Calculated properties

crystal	space group	case	functional	remark	electron affinity [eV]	observed
MnPbTeO₆	P312	(11-20)-oriented surface, 5.1 Å thin film	HLE16	not the ground state	7.55	-
ordered CdSe₀.₆Te₀.₄	I-4m2	(100)-oriented surface, 4.4 Å thin film	DFT-PBEsol	-	3.73	-
Zr₂NiS₄	Cm	(010)-oriented surface, 7.3 Å thin film	DFT (LDA)	-	4.22	-
ordered Mg₀.₅Hg₀.₅Te	Pmn2₁	(100)-oriented surface, 4.6 Å thin film	HISS+SOC	-	3.22	-
SrMg₂CrN₄	Pmn2₁	(110)-oriented surface, 8.8 Å thin film	DFT-PBEsol	-	1.26	-
Cd₂HgSe₂Te	Cm	(010)-oriented surface, 11.0 Å thin film	r2SCAN+D3(BJ)-ATM	-	4.36	-
LaOH	R-3m	(11-20)-oriented surface, 10.0 Å thin film	DFT-PBEsol	-	1.35	-
AgHg₂BSe₄	I-4	(100)-oriented surface, 8.6 Å thin film	HSE12	-	3.89	-
antipolar orthorhombic HfO₂	-	(010)-oriented surface, 10.0 Å thin film	N12	-	3.13	HfO2 (phase not stated): electron affinity 2.5 eV
InHBr	C2/m	(010)-oriented surface, 13.1 Å thin film	optB88-vdW	-	3.41	-
AuGaBrI₃	P1	two-dimensional (2D) nanosheet, 1 layer thick	r2SCAN+D3(BJ)	doubtful	3.66	-
Ga₂NP	Pmc2₁	(110)-oriented surface, 6.1 Å thin film	hybrid DFT (HSE06)	-	3.36	-
K₂CaSn₂S₄	C2/m	(100)-oriented surface, 19.5 Å thin film	TM	-	2.87	-
ZnO	Pnma	(001)-oriented surface, 5.2 Å thin film	DFT (r2SCAN)	-	3.55	ZnO (wurtzite, P63mc): electron affinity 4.35 eV
CaTl₂I₄	C2/m	(100)-oriented surface, 6.5 Å thin film	DFT-PBEsol	-	3.22	-
ordered PtS₀.₅Se₁.₅	-	neutral sulfur antisite on the platinum site (SPt) (next to 1 S and 5 Se) in a sheet, 24 atoms per supercell	TM	doubtful	4.34	-
Al2BPAs2	P3m1	(11-20) surface, 5.6 Å film	DFT (LDA)	-	4.62	-
SC16 GaAs	Pa-3	(001) surface, 3.5 Å film	MS2	-	3.83	GaAs (F-43m): electron affinity 4.07 eV (300 K)
Ga₃AlP₂Sb₂	P3m1	(11-20)-oriented surface, 8.2 Å thin film	DFT (r2SCAN)	-	3.78	-
Ag₂CdSiS₄	I-42m	(100)-oriented surface, 13.8 Å thin film	DFT (r2SCAN)	-	5.17	-
FeIn2S4	I-42m	(101) surface, 4.9 Å film	hybrid DFT (HSE06)	doubtful	4.26	-
Al2GeO5	Cmcm	(001) surface, 9.4 Å film	vdW-DF3-opt2	-	4.27	-
SiGe	C2/m	(001) surface, 20.1 Å film, hydrogen-capped	DFT-PBEsol	doubtful: the cell's symmetry or starting geometry may have kept it from a lower structure	3.79	-
AgAlSe₂	P4₂/m	(101)-oriented surface, 8.6 Å thin film	hybrid DFT (HSE06)	-	3.08	-